First-principles data

* TaW4Mo4 in I4/mmm, tetragonal, (100) slab, thickness t = 14.2 Å: DFT (r2SCAN) density of states within about 0.2 eV of the Fermi energy 0.778 states/eV per atom
* orthorhombic PtSi in Pnma, orthorhombic, (001) slab, thickness t = 11.8 Å: DFT (r2SCAN) density of states within about 0.2 eV of the Fermi energy 0.261 states/eV per atom
* Y3CoTe in P21/m, monoclinic, (110) slab, thickness t = 13.8 Å: HSE03 density of states within about 0.2 eV of the Fermi energy 0.740 states/eV per atom
* MnPtCu2 in I4/mmm, tetragonal, (100) slab, thickness t = 5.5 Å: r²SCAN+rVV10 density of states within about 0.2 eV of the Fermi energy 0.448 states/eV per atom, spin polarization ratio near the Fermi energy -21.25 %, largest single-site spin moment (m_max) 4.378 μB
* V2O3 in R-3: DFT (r2SCAN) (remark: doubtful: it relaxed to a cell whose proportions differ from the given one's by over 8%) density of states within about 0.2 eV of the Fermi energy 0.366 states/eV per atom, spin polarization ratio near the Fermi energy 100 %, largest single-site spin moment (m_max) 1.813 μB [measured: V2O3 (monoclinic, C2/c): ordered moment = 1.2 μB (for V, low-temperature insulating phase)]
* SmOF in R-3m, rhombohedral: HLE17 density of states within about 0.2 eV of the Fermi energy 0.850 states/eV per atom, spin polarization ratio near the Fermi energy 100 %, largest single-site spin moment (m_max) 5.095 μB
* CoCuSn2 in P-6m2, hexagonal, (11-20) slab, thickness t = 4.0 Å: HSE12s density of states within about 0.2 eV of the Fermi energy 0.582 states/eV per atom
* Zr2AlC in R-3m, rhombohedral: DFT (LDA) density of states within about 0.2 eV of the Fermi energy 0.364 states/eV per atom, mean magnitude of the group velocity on the Fermi surface 4.484 10⁵ m/s
* Mg6Ir2Rh in P-3m1, trigonal, (10-10) slab, thickness t = 7.8 Å: vdW-DF2 density of states within about 0.2 eV of the Fermi energy 0.387 states/eV per atom
* MoRuAl in I4mm, tetragonal, (110) slab, thickness t = 4.2 Å: hybrid DFT (HSE06) density of states within about 0.2 eV of the Fermi energy 0.619 states/eV per atom
* Ca3PdAl3Ge2 in P-62m, hexagonal, (10-10) slab, thickness t = 6.0 Å: hybrid DFT (HSE06) (remark: doubtful) density of states within about 0.2 eV of the Fermi energy 0.678 states/eV per atom
* La2AsSe in I41/amd, tetragonal, (001) slab, thickness t = 9.1 Å: DFT-PBEsol density of states within about 0.2 eV of the Fermi energy 0.426 states/eV per atom